Simulation summary

Compound  Symmetry  Method  Cell volume per atom [Å³/atom]
LaRh6Si4  P-6m2, no. 187  r²SCAN  14.8